Computed values

Al1 C2 Pb1 Y6 (P4/mmm, no. 123), -1% biaxial strain in the (001) plane | WC | electronic DOS g(EF) 0.313 states/eV per atom | energy difference ΔE with respect to the unstrained lattice 3.269 meV/atom | average of the two in-plane principal stresses (tension taken as positive) -2.228 GPa
Mo1 P1 Zr1 (P-62m, no. 189), +0.8% biaxial strain in the (0001) plane | optB88-vdW | electronic DOS g(EF) 0.416 states/eV per atom
hexagonal MgB2, +4.5% uniaxial strain along [1-100] | PBE+D4 | electronic DOS g(EF) 0.228 states/eV per atom | Fermi velocity averaged over the Fermi surface 8.558 10⁵ m/s | energy difference ΔE with respect to the unstrained lattice 23.67 meV/atom | uniaxial stress (tension positive) 17.64 GPa
Ca2 O6 Ta1 Ti1 (Fm-3m, no. 225), on the lattice of Sr2TaTiO6 | DFT (PBE) | electronic DOS g(EF) 0.220 states/eV per atom
Bi1 In2 Sb1 (P4mm, no. 99), at 6 GPa | optB86b-vdW | electronic DOS g(EF) 0.380 states/eV per atom
C1 Ge1 Nb1 Si1 (R3m, no. 160) | LAK | electronic DOS g(EF) 0.454 states/eV per atom | Fermi velocity averaged over the Fermi surface 5.021 10⁵ m/s
TaMo (Cmmm) | DFT (PBEsol) | electronic DOS g(EF) 0.653 states/eV per atom | Fermi velocity averaged over the Fermi surface 7.014 10⁵ m/s | VRH shear modulus G 86.21 GPa | E_VRH 231.6 GPa | isotropic Poisson ratio (VRH) 0.343 | aggregate compressional wave velocity VP 5.066 km s⁻¹
RuCoNi (I4mm) | r2SCAN meta-GGA | electronic DOS g(EF) 1.066 states/eV per atom | Fermi velocity averaged over the Fermi surface 3.704 10⁵ m/s | spin polarization near EF -4.44 % | largest atomic spin magnetic moment 1.952 μ_B
rock-salt VC (Fm-3m) | DFT (PBEsol) | electronic DOS g(EF) 0.527 states/eV per atom | Fermi velocity averaged over the Fermi surface 4.920 10⁵ m/s
Hf1 Nb1 Ni2 (P4/mmm, no. 123), at 6 GPa | DFT-LDA | electronic DOS g(EF) 1.012 states/eV per atom
Sb (Pm-3m, no. 221), at 0.5 GPa | RPBE | electronic DOS g(EF) 0.491 states/eV per atom | Fermi velocity averaged over the Fermi surface 16.02 10⁵ m/s | VRH shear modulus G 24.68 GPa | E_VRH 64.44 GPa | single-crystal elastic constant C11 138.5 GPa | single-crystal elastic constant C12 13.64 GPa [expt.: Sb (R-3m) at ambient pressure: shear modulus 20.6 GPa, Young's modulus 77.9 GPa (as-cast)]
B1 In2 O1 Zr4 (P-3m1, no. 164), at 2 GPa | DFT (PBEsol) | electronic DOS g(EF) 0.439 states/eV per atom
Mo1 S4 Ti1 (P-6m2, no. 187), at 0.5 GPa | PBE+D3(BJ) | electronic DOS g(EF) 0.244 states/eV per atom
Hf1 Ni1 Si4 Ti2 (Pm, no. 6), at 10 GPa | DFT (PBEsol) | electronic DOS g(EF) 0.506 states/eV per atom
SnGe (F-43m), at 6 GPa | DFT (PBEsol) | electronic DOS g(EF) 0.007 states/eV per atom
Mo1 Re1 Te4 (P-6m2, no. 187), at 6 GPa | r2SCAN meta-GGA (remark: doubtful: the k-mesh, or the interpolation on it, may be too coarse) | electronic DOS g(EF) 0.635 states/eV per atom
Bi1 P1 Si1 Zn1 (R3m, no. 160), at 1 GPa | AM05 (remark: doubtful: the k-mesh, or the interpolation on it, may be too coarse) | electronic DOS g(EF) 0.633 states/eV per atom | Fermi velocity averaged over the Fermi surface 5.816 10⁵ m/s
As1 B1 In1 Sb1 (Pmm2, no. 25) | WC | electronic DOS g(EF) 0.520 states/eV per atom | Fermi velocity averaged over the Fermi surface 5.977 10⁵ m/s
ReMoS2Se2 (P3m1) | LDA (VWN) | electronic DOS g(EF) 0.511 states/eV per atom
Cs1 Ga4 H4 Sr1 (P2/m, no. 10) | r2SCAN meta-GGA | electronic DOS g(EF) 0.132 states/eV per atom
Ge2 Pb1 Si1 (P3m1, no. 156) | r²SCAN+rVV10 | electronic DOS g(EF) 0.100 states/eV per atom
VMoSe3S (P3m1), at 1 GPa | DFT-LDA | electronic DOS g(EF) 0.563 states/eV per atom | spin polarization near EF -14.16 % | largest atomic spin magnetic moment 0.305 μ_B
O3-LiMoO2 | DFT (PBE) | electronic DOS g(EF) 0.235 states/eV per atom | Fermi velocity averaged over the Fermi surface 7.431 10⁵ m/s
CoSi (Pmmn) | DFT (PBE) | electronic DOS g(EF) 0.698 states/eV per atom | Fermi velocity averaged over the Fermi surface 2.705 10⁵ m/s | spin polarization near EF 20.32 % | largest atomic spin magnetic moment 0.367 μ_B